DFT results

Q: What does DD-PBE0 on HSE06 geometries give for an Y$_{\mathrm{i}}$ center in c-silicon (charge 0, spin 3/2, about Td symmetry, nucleus: Si with 4 Si at 2.33 to 2.50 Å and 1 Y at 2.84 Å, 2.84 Å from the atom with the most spin, mean of 6 alike) (remark: the ground state is unsure; probably depends on the cell's size)?
A: The N↑ − N↓ in the atom's Voronoi cell is 0.125 electrons.

Q: What does PBEsol on HSE06 geometries give for an As$_{\mathrm{Si}}$-V$_{\mathrm{C}}$ pair in 4H-silicon carbide (space group #186) (4H polytype, charge 0, spin 1/2, on the hexagonal site of Si and the quasi-cubic site of C, about Cs symmetry, nucleus: Si with 3 C at 1.87 to 1.98 Å, 3.04 Å from the atom with the most spin, mean of 2 alike)?
A: The N↑ − N↓ in the atom's Voronoi cell is 0.078 electrons.

Q: What does hybrid DFT (HSE06) give for interstitial H next to interstitial N in monoclinic HfO2 (space group P21/c) (charge +1, spin 1/2, about C1 symmetry, nucleus: Hf with 7 O at 2.03 to 2.30 Å and 1 N at 2.86 Å, 2.86 Å from the atom with the most spin) (remark: this charge is never the stable one)?
A: The N↑ − N↓ in the atom's Voronoi cell is 0.004 electrons, the atomic p spin population ρ$_{p}$ (PAW sphere) is 0.001 electrons and the d-orbital spin population in the atom's PAW sphere is 0.003 electrons.